DFT results

When SbTeS2 (P1) (on the lattice of AsTeS2) is calculated with r2SCAN+D3(BJ) (remark: without LO-TO splitting), the highest Γ-point phonon frequency is 344 cm^-1.

When InAl2Sb3 (Pmn2_1) is calculated with HSE06, the computed smallest valence-to-conduction band gap at the same k-point is 1.343 eV.

When Cd3Hg3Se2TeS3 (Cm) is calculated with PBEsol, the shear modulus (VRH average) is 14.80 GPa, the VRH Young's modulus is 40.59 GPa, the maximum zone-centre vibrational frequency of the computational cell is 267.8 cm^-1, the mixing enthalpy with respect to Cm Cd3Hg3Se2Te4 and Cm Cd3Hg3Se2S4 is 15.81 meV/atom, the Poisson's ratio from the Hill-averaged bulk and shear moduli is 0.371 and the polycrystalline longitudinal sound velocity is 3.304 km/s.

We ran AM05 on CaZn7S5Se3 (P3m1) and found that its computed band gap Eg is 1.39 eV.